Simulation summary

Within RPBE//rev-vdW-DF2, the H2O2* → 2 OH* step on Rh(111) bearing an adlayer of 6.0 CH3C/nm² (surface cell area 1.01 nm²) is found to have an intrinsic activation energy of the surface step, from the adsorbed reactant of 0.20 eV and an E_a,rev (from separately adsorbed products) of 2.34 eV.

Within BEEF-vdW on rev-vdW-DF2 geometries, an ordered monolayer of the sulfonic acid C8H18O3S (R-SO3H → RSO3* + ½ H2, R = octyl) on pristine Mo(110) (packing density 4.77 molecules/nm², 1 per supercell) (remark: not checked against measurements) is found to have an average reaction energy per adsorbate (uncoated surface and gas as reference, negative = favourable) of -2.57 eV and a substrate work function before coating of 4.79 eV.

The reaction [C8H17O3P]H* + RuO4 → [C8H17O3P]ORuO2(OH)* at a full inhibitor layer of octylphosphonic acid (bound by OctPO3H2 + OH* → PC8H18O3* + H2O; 4.1 per nm²), less one molecule per cell, on a-SiO2 slab with 4.1 surface OH per nm² (1.45 nm² supercell) was studied in rev-vdW-DF2//r2SCAN+rVV10 (remark: not checked against measurements; one patch of a glass that a learned potential made; the reference layer relaxed to a lower form; the slab has a lower form), where its reaction energy from the separated reactants to the adsorbed products equals -0.81 eV.

The recoil ejection of SiH3 from the surface of Si(111), with one H on each top Si atom, then modified (added H: 6.9 per nm²) (kick along the outward normal to the group SiH3 as a whole, which has 1 Si-Si bond to the surface and whose Si lies 0.68 Å below the highest atom, 1.15 nm² cell at 0 K) was studied in HSE06 on r2SCAN geometries (remark: the same calculation in r2SCAN missed its lab check on differences between elements' cohesive energies), where its single-point removal energy of neutral SiH3 with no geometry optimization equals 2.89 eV.

Within HSE06 (relaxed in HSE06), substitutional N at the O site in a-InGaZnO with In:Ga:Zn = 1:3:2 (first coordination shell of the O site before defect formation: Ga 1.79 Å, Zn 1.94 Å, Zn 2.10 Å, In 2.41 Å) (remark: a learned potential made the glass; not checked against measurements, and a related check on crystals missed; the RPA puts such levels lower in energy; one site in one model; includes a lasting rearrangement of the glass) is found to have a transition level (1+/1-) below E_c of 0.95 eV.

HfI4 adsorbed on a full inhibitor layer of ethanol (bound by EtOH + OH* → C2H5O* + H2O; 5.9 per nm²) on a-HfO2 slab with 6.7 surface OH per nm² (1.19 nm² supercell) was studied in transition-state theory on optB88-vdW//r2SCAN+rVV10 (remark: not checked against measurements; one patch of a glass that a learned potential made; with estimated vibrations), where its molecular desorption activation energy from the local Arrhenius slope at 250 °C equals 0.80 eV, its decadic logarithm of the molecular desorption rate constant in s⁻¹ at 150 °C equals 8.2, its decadic logarithm of the molecular desorption rate constant in s⁻¹ at 250 °C equals 10.1 and its decadic logarithm of the molecular desorption rate constant in s⁻¹ at 350 °C equals 11.3.

Within ωB97M-V//ωB97X-D3(BJ), the gas-phase dissociative ionization e⁻ + BH(NEt2) → B(NEt2)⁺ + H + 2 e⁻ (remark: not checked against measurements) is found to have a thermochemical threshold E_th(0 K) of 10.87 eV.

one Ta atom on free-standing pristine monolayer 1H-NbS2 was studied in rev-vdW-DF2 (remark: not checked against measurements), where its cross-layer diffusion barrier starting at the landing site equals 2.15 eV.

The Al_C-N_C complex in cubic diamond (carbon) (charge 0, atom: C with 3 C at 1.50 to 1.51 Å and 1 Al at 1.76 Å, 1.8 Å from the defect) was studied in PBEsol ΔSCF on r2SCAN geometries (remark: such values missed their lab check), where its C 1s binding energy shift with respect to the pristine bulk equals -2.13 eV.

Within harmonic transition-state theory on r2SCAN+rVV10//rev-vdW-DF2, the reaction RuCp(CO)2* → Ru(CO)2* + (Cp)* on Ru(10-15) (remark: the same calculation in rev-vdW-DF2 missed its lab check on barriers) is found to have a log10(k_f/s⁻¹) at 200 °C of 8.2, a log10(k_f/s⁻¹) at 300 °C of 8.9, a log10(k_f/s⁻¹) at 400 °C of 9.5 and a log10 of the reverse reaction rate per site in s⁻¹ at unit coverages and 300 °C of 6.3.

Within HISS, near-interfacial H_i defect in an a-HfO2/a-SiO2 stack (distance to interface 2 = 0.7 Å, in a-SiO2, CN(O) = 1 at q = +1, CN(Hf) = 1 at q = -1, E_F - E_VBM(a-HfO2) = 0, μ referenced to H2 molecules) (remark: one site in one model; the H stays a proton, with its electrons on the stack's own atoms; not checked against measurements) is found to have a ΔH_f (q = 0) of 2.17 eV.

gaseous IrCp(CO)(NMe3) (name: carbonyl(cyclopentadienyl)(trimethylamine)iridium) was studied in B2GP-PLYP-D3(BJ)//ωB97X-D3(BJ) (remark: not checked against measurements), where its vertical ionization energy equals 6.17 eV, its ionization energy (adiabatic) equals 6.00 eV, its adiabatic electron affinity (anion is a weakly bound complex of fragments) equals 0.09 eV and its VDE (anion optimizes to a loose complex of fragments) equals 2.07 eV.

An In atom (bonded to 5 O at 2.08 to 2.21 Å) in amorphous In-Ga oxide (In:Ga = 1:2) (defect-free, quenched sample 2) was studied in DFT-r2SCAN (remark: such values missed their lab check, which had only other elements; a learned potential made the glass; the sign means little, as η is near 1), where its ¹¹⁵In C_Q equals -194 MHz and its quadrupolar asymmetry parameter η_Q equals 0.96.

One He atom in amorphous Ta2O5 (at one cell's lowest site, centred 2.41 Å from the nearest atom of the undisturbed glass, closest contact He to O 2.46 Å, at rest) was studied in r2SCAN+rVV10 (remark: a learned potential made the glass), where its largest harmonic wavenumber of the guest species with the host immobilized equals 310 1/cm, its harmonic wavenumber ν̃ of the 2nd highest guest mode in a rigid glass matrix equals 210 1/cm and its 3rd highest guest harmonic frequency in the frozen-host approximation equals 100 1/cm.

The Cl_O-Vac_Al complex in sapphire (aluminum oxide) (charge +1, spin 1/2, about C1 symmetry, nucleus: O with 3 Al at 1.78 to 1.87 Å, 4.3 Å from the atom with the most spin) was studied in r2SCAN on HSE06 geometries (remark: the ground state is unsure; in a test radical the isotropic part was over 25% off the all-electron value), where its isotropic hyperfine parameter a for ¹⁷O equals -10.2 MHz and its A_dip(¹⁷O) (A∥ = A_iso + 2A_dip) equals -8.75 MHz.

Within r2SCAN with semicore states, an O atom (bonded to 1 In, 1 Ga and 1 Zn at 1.83 to 2.11 Å) in amorphous InGaZnO_x (In/Ga/Zn molar ratio 2/1/2) (quenched, defect-free, sample ID 1) (remark: such values missed their lab check; a learned potential made the glass) is found to have a NQCC C_Q for ¹⁷O of 5.04 MHz.

Within HSE06 on r2SCAN geometries, an In atom (bonded to 5 O and 1 H; to 6 O without the defect; 1.96 Å from the defect) at an O vacancy holding one H (charge +1; as H on metal; the missing O was bonded to 2 Ga and 1 Zn; nearest metals Ga at 1.8 Å, Ga at 2.0 Å, Zn at 2.7 Å, Zn at 2.9 Å and Zn at 3.2 Å) in a-InGaZnO4 (cooling rate 3 K/ps) (remark: such values missed their lab check, which had only other elements; a learned potential made the glass) is found to have a ¹¹⁵In C_Q of -161 MHz.

A loss peak (mostly the Ge-H stretch of GeH bonded to three Ge; the lower in wavenumber of 2 such) in the infrared difference spectrum (after less before, reacting groups only, field normal to the surface, 20 cm-1 line width) of the step H2S(g) → SH* + H* (at two bonded surface atoms (bare Ge and bare Ge)) on Ge(110) surface with all other sites capped by H (cell area 1.4 nm²) was studied in r2SCAN+rVV10 (remark: the product may have lower forms), where its ω_harm equals 2019 1/cm.

Within DD-r2SCAN, Mo_i in 4H-silicon carbide (net spin moment: 2 μB for charge +2, 1 μB for charge +1) (remark: the spin is unsure) is found to have a double donor level (2+/1+) above E_v of 1.02 eV and a double donor level (2+/1+) below E_c of 2.49 eV.

Within PBE0-D3(BJ)//ωB97X-D3(BJ), gaseous WI5 (name: tungsten pentaiodide) (remark: not checked against measurements) is found to have a vertical ionization energy of 7.70 eV and an adiabatic electron affinity (EA_a) of 3.61 eV.

the gas-phase dissociation AlH3(NMe3)⁺ → AlH2(NMe3) + H⁺ was studied in ωB97M-V//ωB97X-D3(BJ) (remark: not checked against measurements), where its 0 K dissociation energy equals 8.69 eV.

AlCl3 on unpassivated TiN(100) (molecularly adsorbed at 0.86 per nm²) was studied in vdW-DF2 (remark: the same calculation in r2SCAN+rVV10 missed its lab check; counts from the monomer, though the vapour can be largely dimers), where its E_ad (negative values indicate attraction to the surface) equals -2.26 eV.

gaseous WSCl (name: chlorosulfidotungsten) was studied in B2GP-PLYP-D3(BJ)//ωB97X-D3(BJ) (remark: not checked against measurements), where its EA (vertical) equals 1.98 eV.

A C atom (bonded to O and 2 C, and to O of the surface) of intact adsorbed acetylacetone (enol) on bare monoclinic ZrO2(-111) (coverage 0.75 per nm²) was studied in r2SCAN on r2SCAN+rVV10 geometries (remark: at best metastable, as a reacted form is lower), where its Bader charge on C in the ground state equals 0.97 e, its q_Bader(C) with the core hole (hole charge included) equals -0.12 e and its ΔN_Bader of the adsorbate (core-hole state minus ground state, overestimates charge transfer) equals 0.64.

the Li–Fe pair (neutral atoms, isolated) (most stable electronic state found) was studied in scalar-relativistic r2SCAN, where its HOMO level at 0.07 Å separation equals -3.86 eV, its HOMO level at 0.1 Å separation equals -3.05 eV, its HOMO level at 0.125 Å separation equals -5.22 eV, its HOMO level at 0.15 Å separation equals -5.23 eV, its HOMO level at 0.2 Å separation equals -5.25 eV and its HOMO level at 0.25 Å separation equals -5.27 eV.

the gas-phase dissociation Si(O)MeCl⁺ → Si(O)Me + Cl⁺ was studied in ωB97M-V//ωB97X-D3(BJ) (remark: not checked against measurements), where its 0 K dissociation energy equals 7.54 eV.

an isolated pair of neutral Y and Os atoms (lowest electronic state found, classical scattering by the repulsive part of the potential, by centre-of-mass energy) was studied in scalar-relativistic LDA (remark: not checked against measurements), where its diffusion cross section at 100 eV equals 4.72 Å², its diffusion cross section at 300 eV equals 3.21 Å², its diffusion cross section at 1000 eV equals 1.90 Å² and its diffusion cross section at 3000 eV equals 1.05 Å².

An O atom (bonded to 3 Ga; 3.03 Å from the defect) at interstitial H (charge -1; as a hydroxyl; nearest metals Ga at 2.6 Å, Zn at 2.7 Å, Ga at 3.1 Å, Ga at 3.2 Å and Ga at 3.3 Å) in Ga-Zn-O in the amorphous phase (Ga:Zn at. ratio 5:1) was studied in LAK on r2SCAN geometries (remark: such values missed their lab check; a learned potential made the glass; metals trap two of the electrons, and in HSE06 such forms are almost never as stable as charge +1; includes a lasting rearrangement of the glass), where its NQCC C_Q for ¹⁷O equals 4.02 MHz.

the gas-phase ion-pair formation e⁻ + Ni(CO)3 → Ni(CO)2⁻ + CO⁺ + e⁻ was studied in PBE0-D3(BJ)//ωB97X-D3(BJ) (remark: not checked against measurements; the double hybrid and the other functionals disagree), where its thermochemical threshold E_th(0 K) equals 14.76 eV.

Within DFT-r2SCAN, the Mn_Al-N_i pair in aluminum (Fm-3m) (4.33 Å pair in a 108-site cell, 1 host atom common to both first shells, N–Al coordination number 4) is found to have a relaxation volume change ΔV_rel on pairing of 0.5 Å³, a largest shift in position of any host atom of 0.16 Å, a q_Bader(Mn) of -0.33 e, a shortest Mn-Al interatomic distance of 2.69 Å, a displacement of Mn from the ideal lattice site of 0.01 Å and a q_Bader(N) of -2.46 e.

The added Hf atom (originally bonded to 6 F) carrying 4 hfac (the surface has 4 F fewer) on HfF4(100) with a single extra HfF4 formula unit (1.52 nm² surface cell) was studied in r2SCAN+rVV10 (remark: crowded by its periodic images), where its QTAIM charge of the Hf atom equals 2.83 e, its total net charge on the ligands (Bader) equals -2.74 e, its Δz(Hf), outward positive equals 1.87 Å, its length of the shortest bond between Hf and a surface atom equals 2.20 Å and its number of remaining Hf–surface bonds equals 1.

Within ωB97M-V//ωB97X-D3(BJ), gaseous HfF2Cl⁻ (anion of: chlorodifluorohafnium) is found to have a ground-state 2S + 1 value of 1.